Simulation summary

At the r²SCAN level, NbSi₂ on top of InAlAs₂ (001) shows an interface energy per unit area of 1.44 J/m². At the r²SCAN level, WGe₂ on top of AlAs (110) shows an interface energy per unit area of 1.16 J/m². According to r²SCAN, Mg on top of AlP (110) has an interface energy per unit area of 0.173 J/m². At the r²SCAN level, TaC on top of AlGaSb₂ (110) shows an interface energy per unit area of 1.50 J/m².